Calculated properties

| formula | space group | functional | density of states within about 0.2 eV of the Fermi level [states/eV per atom] | spin polarisation near the Fermi level [%] | largest spin moment on one atom [μB] |
|---|---|---|---|---|---|
| MnCo3Ga4 | P4/mmm, #123 | HSE06 hybrid DFT | 0.295 | -27.46 | 4.262 |